Simulation summary

According to HSE06 hybrid DFT, Ti5Mo (space group #2) has an enthalpy of formation of -0.01 eV/atom.
According to DFT-LDA, PtHg2Zn3 (space group #123) (remark: doubtful: it relaxed to a cell whose proportions differ from the given one's by over 8%) has a minimum optical phonon frequency ω_min at the Γ point (imaginary modes negative) of 48.16 cm^-1.
According to HSE06 hybrid DFT, MgMn2Au3 (space group #123) (remark: not the ground state) has a density of states within about 0.2 eV of the Fermi energy of 0.297 states/eV per atom, a near-E_F spin polarization of -21.66 % and a maximum local spin moment of 4.514 Bohr magnetons.
According to r2SCAN meta-GGA, Hf2ZrIr6Pt3 (space group #12) (biaxially strained by +0.75% in the (001) plane) has a calculated band gap E_g of 0.00 eV.
According to PET-OMAD-S (machine-learned potential), ScCu4In (space group F-43m) has an enthalpy of formation of -0.29 eV/atom.
At the DFT (PBEsol) level, Ga2AlBSb4 (space group P3m1) (+2% biaxial strain in the (0001) plane) shows a minimum optical phonon frequency ω_min at the Γ point (imaginary modes negative) of 36.56 cm^-1.
According to r2SCAN meta-GGA, SrRuPb2O6 (space group #148) has a net magnetization of 0.20 μ_B/atom.
According to r2SCAN meta-GGA, Na2PdH6 (space group #225) (+3% [001] uniaxial strain) (remark: without LO-TO splitting) has an ω_max(Γ) of 2002 cm^-1.
According to DFT (PBEsol), Ti2Zn (space group P63/mmc) has a density of states within about 0.2 eV of the Fermi energy of 1.679 states/eV per atom, a polycrystalline shear modulus in the Voigt-Reuss-Hill approximation of 49.13 GPa, an E_VRH of 130.0 GPa, a C11 of 189.2 GPa, a C12 of 123.9 GPa and a C13 of 63.88 GPa.
At the GW (G0W0 from r2SCAN) level, Mg3Zn2O5 (space group R-3m) (at 4 GPa) shows a calculated smallest direct gap of 5.507 eV.
At the MACE-MPA-0 (machine-learned potential) level, CdIr2Sn2 (space group #164) shows an enthalpy of formation of -0.13 eV/atom.
At the HSE06 hybrid DFT level, Ru2AuGa4 (space group #139) shows a density of states within about 0.2 eV of the Fermi energy of 0.333 states/eV per atom, a C11 of 170.3 GPa, a C12 of 180.8 GPa, a C13 of 115.9 GPa, a C33 of 259.1 GPa and a C44 of 77.00 GPa.
According to DFT (PBEsol), CsRb4Cl5 (space group #71) has a static dielectric constant κ of 5.7.
According to DFT (PBEsol), AlB (space group #160) has a resistivity–mean free path product in the basal plane of 10.09 10⁻¹⁶ Ω m² and a ρλ along the c-axis of 7.546 10⁻¹⁶ Ω m².
According to DFT (PBEsol), Au4Al (space group #12) (constrained to the Zn4Al lattice) has a mean nearest-neighbour distance of 2.585 Å and a mean Au-site bond distance (CN = 12) of 2.759 Å.
According to DFT (PBEsol), Li2BaBiP (space group #107) has a bulk modulus B_0 of 37 GPa.
According to DFT (PBEsol), Na2Fe2OTe2 (space group #139) has a v_t (polycrystal) of 1.883 km s⁻¹ and a Debye temperature (elastic) of 233.8 K.
At the optB88-vdW level, ScNbS4 (space group P2/c) shows a V/N of 21.0 Å3/atom.
According to vdW-DF3-opt1, Ti2PdZn (space group #139) has an enthalpy of formation of -0.38 eV/atom.
At the HSE06 hybrid DFT level, In4GaSb5 (space group #160) shows an enthalpy of formation of -0.22 eV/atom.
At the r2SCAN meta-GGA level, ScInN2 (space group I41/amd) (-0.75% biaxial strain in the (001) plane) shows a calculated band gap E_g of 1.80 eV.
At the HSE06 hybrid DFT level, Au2Ag3In (space group #187) shows a calculated band gap E_g of 0.00 eV.
At the optB88-vdW level, TiSnTaSe6 (space group #156) shows a calculated band gap E_g of 0.00 eV.
At the MACE-MPA-0 (machine-learned potential) level, BeCdZn2Te4 (space group #160) shows a minimum optical phonon frequency ω_min at the Γ point (imaginary modes negative) of 26.93 cm^-1.